With PBEsol, we obtain for IrRh6Zn [P4/mmm] a volume of 13.5 Å³/atom.
Calculations on Ba2BiOPZn2 [Cm] with r2SCAN yield a volume of 24.5 Å³/atom.
Calculations on sodium hydrogen selenide [P21/m] with BEEF-vdW yield an elastic Debye temperature of 210.4 K.
Calculations on F6PbV [R-3m] with HSE06 yield a magnetic moment of 0.12 μB/atom.
With HSE12, we obtain for Ir2Rh4Al3Ga3 [Pmmm] (+2.4% uniaxial strain along [100], other dimensions held) an energy relative to the unstrained cell of 8.799 meV/atom and a uniaxial stress, positive in tension of 8.143 GPa.
With HSE12, we obtain for Ag2NbTi3W2 [Pmm2] (under 3 GPa pressure) a calculated band gap of 0.00 eV.
With LAK, we obtain for Ag3Ta5 [C2/m] (remark: doubtful: it includes the strain energy of another functional's geometry) a formation energy of 0.56 eV/atom.
Calculations on AuNi9Sn2 [P4/mmm] with r2SCAN yield a density of states within about 0.4 eV of the Fermi level of 0.941 states/eV per atom, a spin polarisation near the Fermi level of -45.79 % and a largest spin moment on one atom of 0.655 μB.
Calculations on K6ZnCdH10 [I-42m] with r2SCAN yield a lattice constant a of 7.527 Å, a lattice constant c of 11.41 Å, a density of 2.170 g/cm³, a mean distance to the nearest neighbour of 2.169 Å, a shortest distance from H to its first shell of neighbours of 1.651 Å and a longest distance from H to its first shell of neighbours of 2.853 Å.
With PBE0, we obtain for Cu2HgS4Ti [I-42m] a calculated band gap of 1.98 eV.
Calculations on nitrogen [P42/mnm] (under 4 GPa pressure) with r²SCAN+D3(BJ) yield a hole mass (harmonic mean over directions) of 3.379 m_e.
As measured, UCoGa5 (P4/mmm) has a = 4.236, c = 6.728 Å (HoCoGa5 type, diffraction) and a density of 8.88 g/cm³ (HoGa5Co type, single crystal, X-ray density, X-ray diffraction). With PBEsol, we obtain for UCoGa5 [P4/mmm] a lattice constant a of 4.179 Å, a lattice constant c of 6.593 Å, a density of 9.312 g/cm³ and a mean distance to the nearest neighbour of 2.579 Å.
Calculations on Co2IrNi3Rh2 [Fmmm] with r2SCAN yield a density of states within about 0.2 eV of the Fermi level of 0.897 states/eV per atom, a spin polarisation near the Fermi level of -29.51 % and a largest spin moment on one atom of 2.060 μB.
With PBEsol, we obtain for Pb3In2O6 [I4/mmm] (remark: doubtful) a mean electronic relative permittivity of 7.587 and a long-wavelength refractive index (mean over directions) of 2.755.
With r2SCAN, we obtain for Mo3Zr [Fm-3m] (fixed TiMo3 cell) a density of states within about 0.2 eV of the Fermi level of 0.715 states/eV per atom, a mean Fermi velocity of 6.831 10⁵ m/s, a shear modulus (Hill average) of 90.65 GPa, a Young's modulus (Hill average) of 245.9 GPa, an elastic constant C11 of 466.4 GPa and an elastic constant C12 of 194.8 GPa.
Calculations on Al5Ga3N7Sb [P3m1] with r²SCAN+D3(BJ) (remark: doubtful: it includes the strain energy of another functional's geometry) yield a formation energy of -1.08 eV/atom.
Calculations on Dy2MgS3 [P-3m1] with PBEsol+SOC yield a magnetic moment of 1.47 μB/atom.
Calculations on CaYCu2Ga4 [Amm2] with PBEsol yield a volume of 17.3 Å³/atom.
Calculations on CoMgNi3O8 [R-3m] (+3% biaxial strain in (11-20), no Poisson relaxation) with r²SCAN+rVV10 yield a calculated band gap of 0.00 eV.
Calculations on Ru2Co11NiZn2 [I4/mmm] with PBEsol+DMFT yield a largest lasting moment of a d shell in the paramagnet of 0.835 μB, a largest instantaneous moment of a d shell of 1.579 μB and a mass enhancement of the quasiparticles of 1.991.
Calculations on Ag3InO8P2 [C2/m] ((001)-plane biaxial strain: -1.5%) with HSE06 yield a calculated band gap of 3.06 eV.
Calculations on CrHfN3Nb [C2/c] with r2SCAN yield a formation energy of -1.25 eV/atom.
With HLE17, we obtain for Na9PTe3 [Pm-3m] an electron effective mass of 0.27 m_e.
With vdW-DF-cx, we obtain for In2Ga2STe3 [P3m1] a hole mass (harmonic mean over directions) of 0.133 m_e.